Calculated properties

* trifluoroacetylacetone (enol) adsorbed on bare Si(100), with buckled dimers (p(2×2)), coverage 0.85 per nm², intact: ωB97M-V//r2SCAN+rVV10 (remark: the same calculation in r2SCAN+rVV10 missed its lab check) adsorption energy (negative if bound) -3.38 eV
* CoCp(CO)2 adsorbed on Ru(0001), with a quarter layer of O in hcp hollows (2×2), 0.99 intact molecules per nm²: rev-vdW-DF2 (remark: not checked against measurements) adsorption energy (negative if bound) -3.00 eV
* HCOOH on mixed F/NH-terminated β-Si3N4(0001), 6.0 F and 6.0 NH per nm², 0.67 intact molecules per nm²: r2SCAN+rVV10 (remark: not checked against measurements) adsorption energy (negative if bound) -0.57 eV
* Al(NMe2)3 adsorbed on α-cristobalite SiO2(101) with 4.9 single silanols per nm², 0.61 intact molecules per nm²: rev-vdW-DF2//r2SCAN+rVV10 (remark: the same calculation in r2SCAN+rVV10 missed its lab check; counts from the monomer, though the vapour can be largely dimers; at best metastable, as a reacted form is lower in r2SCAN+rVV10) adsorption energy (negative if bound) -1.43 eV
* C2H6 adsorbed on clean Ge(100)-(2×2), primitive cell, buckled dimers, 0.78 intact molecules per nm²: RPBE-D3//r2SCAN+rVV10 (remark: the same calculation in r2SCAN+rVV10 missed its lab check) adsorption energy (negative if bound) -0.24 eV
* H2S on the bare cobalt (0001) surface, 1.19 intact molecules per nm²: rev-vdW-DF2 (remark: the same calculation in r2SCAN+rVV10 missed its lab check; at best metastable, as a reacted form is lower in r2SCAN+rVV10) adsorption energy (negative if bound) -0.80 eV
* NO adsorbed on bare Mo(110), coverage 0.89 per nm², intact: r2SCAN+rVV10 (remark: this method missed its lab check) adsorption energy (negative if bound) -3.96 eV
* dicobalt hexacarbonyl tert-butylacetylene adsorbed on 4H-SiC(0001), with one OH on each top Si atom, 0.56 intact molecules per nm²: rev-vdW-DF2//r2SCAN+rVV10 (remark: not checked against measurements; an idealized termination) adsorption energy (negative if bound) -0.71 eV
* Rh(CH2CHCH2)3 adsorbed on Rh(111) precovered with 5.7 CO per nm², 1.57 nm² cell: optB88-vdW//rev-vdW-DF2 (remark: the same calculation in rev-vdW-DF2 missed its lab check on clean surfaces) adsorption energy E_ads (negative = bound) -2.40 eV
* O3 bound to hydroxylated monoclinic ZrO2(-111), areal density of bridging OH 4.5/nm², 0.75 intact molecules per nm²: RPBE-D3//r2SCAN+rVV10 (remark: not checked against measurements) adsorption energy (negative if bound) -0.26 eV
* BuSH adsorbed on bare θ-TaN(0001), ending in Ta, 1.12 intact molecules per nm²: vdW-DF2 (remark: the same calculation in r2SCAN+rVV10 missed its lab check; the surface is metastable, as it has a lower form; at best metastable, as a reacted form is lower in r2SCAN+rVV10) adsorption energy (negative if bound) -1.46 eV
* NHNH adsorbed on W(110): r2SCAN+rVV10//rev-vdW-DF2 (remark: the same calculation in rev-vdW-DF2 missed its lab check) adsorption energy E_ads (negative = bound) -4.24 eV, formation energy relative to NH3(g) and H2(g) -0.67 eV